DFT results

crystal & space group & case & functional & remark & magnetic moment [μB/atom] & measured \\
\hline
trigonal CrN$_2$Zr & P$\bar{3}$m1 & - & GGA-PBEsol & not the ground state & 0.58 & - \\
rhombohedral Bi$_2$MnSe$_4$ & - & - & TPSS & - & 0.71 & - \\
monoclinic CdMn$_2$O$_3$ & C2/m & spin-polarized, FM & GGA-PBEsol & - & 1.66 & - \\
MnFeIn4O8 & F-43m & +2% biaxial strain in the (001) plane, other dimensions held & GGA-PBEsol & not the ground state & 0.65 & - \\
orthorhombic FeGeSi & Ima2 & - & GGA-PBE & - & 0.34 & - \\
tetragonal AlCuN$_2$Rb & P$\bar{4}$m2 & ε$_{biax}$ = -0.5% in the (001) plane & LDA & - & 0.17 & - \\
Ru2Co & P-3m1 & - & LAK & - & 1.06 & - \\
alpha-Fe$_2$O$_3$ & R$\bar{3}$c & - & LDA+U & - & 0.00 & saturation moment per atom = 0.002 μB (α (hematite), in a saturating field, along perpendicular to [111], weak ferromagnetic moment of canted antiferromagnet) \\
tetragonal BrCl$_5$K$_2$Os & I4mm & ε$_{biax}$ = +3% in the (001) plane & GGA-PBE & - & 0.22 & - \\
hexagonal N$_2$O$_2$VY$_2$ & P$\bar{6}$m2 & at p = 2.5 GPa & optB88-vdW & - & 0.10 & - \\
monoclinic CuO$_3$Zn$_2$ & C2 & - & GGA-PBE & - & 0.00 & - \\
α-BiFeO$_3$ & - & - & mBJ & - & 0.00 & BiFeO3 (perovskite): saturation moment per atom = 0.01 μB (in a saturating field, 5 K, weak ferromagnetism of canted antiferromagnet, epitaxial film, SQUID magnetometry) \\
RbKCr2F8 & Pmmn & - & r²SCAN & - & 0.00 & - \\
cementite-type CCo$_3$ & - & ε_[100] = -3.6%, uniaxial & LDA & - & 0.63 & - \\
monoclinic LiO$_6$TiV$_2$ & Cm & - & r²SCAN & - & 0.30 & - \\
NbCoCu & Imma & +1.6% biaxial strain in the (001) plane, other dimensions held & GGA-PBEsol & - & 0.14 & - \\
LiCoP2O7 & P1, #1 & - & PBE+U & - & 0.00 & - \\
hexagonal CuNi & P$\bar{6}$m2 & at p = 5 GPa & LDA (VWN) & doubtful & 0.00 & - \\
AsVSe4 & P-6m2 & - & PBE+D3(BJ) & - & 0.16 & - \\
Gd2O3 & P-3m1 & on the lattice of La2O3 & B3LYP & - & 2.80 & - \\
tetragonal MgO$_6$Pr$_2$Sn & P4/mmm & at p = 10 GPa & GGA-PBEsol & - & 0.40 & - \\
tetragonal CoFe$_2$Pt & P4mm & - & GGA-PBEsol & - & 1.86 & - \\
trigonal Br$_6$CoMnTl$_2$ & P$\bar{3}$m1 & - & GGA-PBE & - & 0.78 & - \\
Ca2GdIn2P4 & Pnnm & - & PBE+U & - & 0.83 & - \\
Al2CoNi & P4/mmm & - & rSCAN & - & 0.17 & - \\
cubic CoFe$_2$O$_4$ & Fd$\bar{3}$m & ε$_{biax}$ = -2% in the (001) plane & GGA-PBEsol & - & 0.71 & CoFe2O4 (spinel, Fd-3m): saturation moment per atom = 0.521 μB (single crystal, 10 K, flux-grown bulk crystal, partially inverse spinel) \\
trigonal MnMoP$_2$ & P$\bar{3}$m1 & at the lattice parameters of CrMnP$_2$ & LDA & - & 0.28 & - \\
Co2Si & Fm-3m & spins alternating (001) planes & GGA-PBE & - & 0.00 & - \\
trigonal SeTe$_3$VW & P3m1 & - & optB88-vdW & - & 0.16 & - \\
trigonal Se$_2$Te$_6$V$_3$W & P3m1 & - & GGA-PBE & - & 0.20 & - \\
trigonal Mn$_6$SSe$_4$Te & P3m1 & at the lattice parameters of Zn$_6$SSe$_4$Te & r²SCAN & - & 2.48 & - \\
tetragonal Al$_8$Fe$_4$Gd & I4/mmm & ε$_{biax}$ = -0.8% in the (001) plane & r²SCAN & - & 1.05 & - \\